DFT results

amorphous In-Ga-O with In:Ga = 1:5, O atom (bonded to 1 In and 2 Ga; 3.41 Å from the defect) at interstitial H (charge +1; as a hydroxyl; nearest metals Ga at 2.3 Å, Ga at 2.5 Å, Ga at 2.6 Å, Ga at 3.0 Å and Ga at 3.2 Å); LAK on r²SCAN geometries (remark: such values missed their lab check; a learned potential made the glass); ¹⁷O QCC (C_Q) 3.85 MHz
amorphous In-Ga-Zn-O (In:Ga:Zn = 4:1:1), O atom (neighbours In at 2.05 Å (which has 5 O), In at 2.10 Å (6 O), In at 2.11 Å (5 O); 2.69 Å from the defect) at interstitial H (charge -1; as H on metal; nearest metals In at 1.8 Å, In at 2.1 Å, Zn at 3.0 Å, In at 3.1 Å and In at 3.4 Å); HSE06 on r²SCAN geometries (remark: such values missed their lab check; a learned potential made the glass; usually not the lowest form at this charge); ¹⁷O QCC (C_Q) 5.41 MHz; asymmetry η$_{Q}$ of the quadrupole coupling tensor 0.70
amorphous In-Zn-O with In:Zn = 5:1, O atom (bonded to 4 In; 2.80 Å from the defect) at interstitial H (charge +1; as a hydroxyl; nearest metals Zn at 2.4 Å, In at 2.6 Å, In at 2.7 Å, In at 2.8 Å and Zn at 2.8 Å); r2SCAN (remark: such values missed their lab check; a learned potential made the glass); ¹⁷O QCC (C_Q) 3.87 MHz; asymmetry η$_{Q}$ of the quadrupole coupling tensor 0.66
amorphous In-Ga-O with In:Ga = 3:1, O atom (bonded to 4 In; 2.91 Å from the defect) at an O vacancy holding one H (charge +1; as H on metal; the missing O was bonded to 3 In and 1 Ga; nearest metals In at 2.0 Å, In at 2.4 Å, Ga at 2.5 Å, In at 2.6 Å and In at 2.8 Å); LAK on r²SCAN geometries (remark: such values missed their lab check; a learned potential made the glass; includes a lasting rearrangement of the glass); ¹⁷O QCC (C_Q) 2.69 MHz
amorphous In-Zn oxide (In:Zn = 1:2), O atom (bonded to 2 In and 2 Zn; to 2 In and 1 Zn without the defect; 3.19 Å from the defect) at an O vacancy (charge +2; the missing O was bonded to 2 In and 2 Zn; nearest metals Zn at 2.2 Å, In at 2.5 Å, In at 2.6 Å, Zn at 2.7 Å and Zn at 3.1 Å); LAK on r²SCAN geometries (remark: such values missed their lab check; a learned potential made the glass; the sign means little, as η is near 1); ¹⁷O QCC (C_Q) 2.60 MHz
amorphous Ga-Zn-O with Ga:Zn = 1:1, O atom (bonded to 1 Ga and 2 Zn; to 1 Ga and 3 Zn without the defect; 1.96 Å from the defect) at interstitial H (charge +1; as a hydroxyl; nearest metals Ga at 2.4 Å, Ga at 2.5 Å, Ga at 2.6 Å, Zn at 2.9 Å and Zn at 3.1 Å); r2SCAN (remark: such values missed their lab check; a learned potential made the glass; includes a lasting rearrangement of the glass); ¹⁷O QCC (C_Q) -4.42 MHz; asymmetry η$_{Q}$ of the quadrupole coupling tensor 0.85
amorphous In-Ga-O with In:Ga = 2:1, O atom (bonded to 3 In and 1 Ga; 3.03 Å from the defect) at interstitial H (charge -1; as a hydroxyl; nearest metals In at 2.5 Å, Ga at 2.6 Å, In at 2.6 Å, In at 2.7 Å and In at 3.3 Å); LAK on r²SCAN geometries (remark: such values missed their lab check; a learned potential made the glass; metals trap two of the electrons, and in HSE06 such forms are almost never as stable as charge +1); ¹⁷O QCC (C_Q) 2.84 MHz
amorphous In-Ga-Zn-O (In:Ga:Zn = 3:2:1), O atom (bonded to 3 In at 2.07 to 2.18 Å), defect-free, quenched sample 6; HSE06 on r²SCAN geometries (remark: such values missed their lab check; a learned potential made the glass); ¹⁷O QCC (C_Q) 5.46 MHz
amorphous In-Ga-Zn-O (In:Ga:Zn = 1:4:1), O atom (bonded to 3 Ga; 2.55 Å from the defect) at an O vacancy holding two H (charge 0; as two H on metals; the missing O was bonded to 3 Ga and 1 Zn; nearest metals Ga at 1.7 Å, Ga at 2.0 Å, Ga at 2.4 Å, Zn at 2.7 Å and Ga at 3.5 Å); r2SCAN (remark: such values missed their lab check; a learned potential made the glass); ¹⁷O QCC (C_Q) 5.67 MHz; asymmetry η$_{Q}$ of the quadrupole coupling tensor 0.42
amorphous In-Ga-Zn-O (In:Ga:Zn = 3:1:1), O atom (bonded to 3 Ga at 1.85 to 1.99 Å), defect-free, quenched sample 7; r2SCAN (remark: such values missed their lab check; a learned potential made the glass); ¹⁷O QCC (C_Q) 5.05 MHz; asymmetry η$_{Q}$ of the quadrupole coupling tensor 0.17
amorphous In-Ga-Zn-O (In:Ga:Zn = 1:1:4), O atom (bonded to 1 In and 3 Zn; 3.85 Å from the defect) at an O vacancy (charge 0; the missing O was bonded to 4 Zn; nearest metals Zn at 1.6 Å, Zn at 1.9 Å, Zn at 1.9 Å, Zn at 3.0 Å and In at 3.6 Å); LAK on r²SCAN geometries (remark: such values missed their lab check; a learned potential made the glass); ¹⁷O QCC (C_Q) -2.33 MHz
amorphous Ga-Zn-O with Ga:Zn = 2:1, O atom (bonded to 2 Ga and 1 Zn; 2.81 Å from the defect) at an O vacancy holding one H (charge -1; as H on metal; the missing O was bonded to 2 Ga and 1 Zn; nearest metals Ga at 1.7 Å, Zn at 2.0 Å, Ga at 2.5 Å, Zn at 3.0 Å and Ga at 3.1 Å); r2SCAN (remark: such values missed their lab check; a learned potential made the glass; metals trap two of the electrons); ¹⁷O QCC (C_Q) 5.17 MHz; asymmetry η$_{Q}$ of the quadrupole coupling tensor 0.48
amorphous Ga-Zn oxide (Ga:Zn = 5:1), O atom (bonded to 2 Ga and 1 Zn at 1.83 to 2.00 Å) (the lower in coupling of 2 such), defect-free, quenched sample 5; r2SCAN (remark: such values missed their lab check; a learned potential made the glass); ¹⁷O QCC (C_Q) -5.32 MHz; asymmetry η$_{Q}$ of the quadrupole coupling tensor 0.85
InGaZnO$_{4}$ (amorphous, quench rate = 270 K/ps), O atom (bonded to 2 In and 2 Zn; to 2 In and 1 Zn without the defect; 2.73 Å from the defect) at an O vacancy with one H 3.0 Å away (charge -1; as H on metal; the missing O was bonded to 1 In, 1 Ga and 1 Zn; the metals nearest to the vacant site are Zn at 1.6 Å, In at 2.0 Å, Ga at 2.5 Å, Zn at 3.1 Å and Zn at 3.5 Å); HSE06 on r²SCAN geometries (remark: such values missed their lab check; a learned potential made the glass; it may ionize in a larger cell; metals trap two of the electrons, and in HSE06 such forms are almost never as stable as charge +1; includes a lasting rearrangement of the glass); ¹⁷O QCC (C_Q) 1.18 MHz
amorphous In-Ga-Zn-O (In:Ga:Zn = 2:1:3), O atom (bonded to 3 In and 1 Zn; 2.49 Å from the defect) at interstitial H (charge +1; as a hydroxyl; nearest metals Zn at 2.4 Å, In at 2.5 Å, Zn at 2.7 Å, In at 2.7 Å and Ga at 3.0 Å); r2SCAN (remark: such values missed their lab check; a learned potential made the glass; includes a lasting rearrangement of the glass); ¹⁷O QCC (C_Q) 2.75 MHz; asymmetry η$_{Q}$ of the quadrupole coupling tensor 0.70
amorphous In-Ga-Zn oxide (In:Ga:Zn = 1:3:2), O atom (bonded to 2 In and 1 Zn; 3.80 Å from the defect) at an O vacancy (charge 0; the missing O was bonded to 2 In and 2 Zn; nearest metals Zn at 1.4 Å, In at 1.8 Å, Zn at 2.3 Å, In at 3.1 Å and Zn at 3.2 Å); HSE06 on r²SCAN geometries (remark: such values missed their lab check; a learned potential made the glass); ¹⁷O QCC (C_Q) 5.28 MHz